DFT results

Al8 Ir1 Ni2 Pt1 Rh4 in Imm2 (-3% uniaxial strain along [001]) was studied in r²SCAN, where its calculated bandgap equals 0.00 eV.
orthorhombic CaZrO3 in Pnma (-1.6% uniaxial strain along [010]) was studied in HSE06, where its calculated bandgap equals 5.55 eV.